Calculated properties

PBEsol predicts that cubic SnMg$_6$O$_8$ (Fm-3m) has a Poisson's ratio (Voigt–Reuss–Hill average) of 0.211, an aggregate compressional wave velocity V$_P$ of 7.837 km/s, an aggregate shear-wave velocity V$_S$ of 4.741 km/s and a Debye temperature Θ$_D$ from the average sound velocity of 714.1 K.
PBEsol gives rock-salt RbH (Fm-3m) a Poisson's ratio (Voigt–Reuss–Hill average) of 0.205, an aggregate compressional wave velocity V$_P$ of 2.985 km/s, an aggregate shear-wave velocity V$_S$ of 1.817 km/s and a Debye temperature Θ$_D$ from the average sound velocity of 201.7 K.
PBEsol gives cubic Au$_5$Sc (F-43m) a Poisson's ratio (Voigt–Reuss–Hill average) of 0.381, an aggregate compressional wave velocity V$_P$ of 3.603 km/s, an aggregate shear-wave velocity V$_S$ of 1.583 km/s and a Debye temperature Θ$_D$ from the average sound velocity of 201.8 K.
GAM gives MgK2ZnF6 (Fm-3m) a Poisson's ratio (Voigt–Reuss–Hill average) of 0.270, an aggregate compressional wave velocity V$_P$ of 5.925 km/s, an aggregate shear-wave velocity V$_S$ of 3.325 km/s and a Debye temperature Θ$_D$ from the average sound velocity of 460.5 K.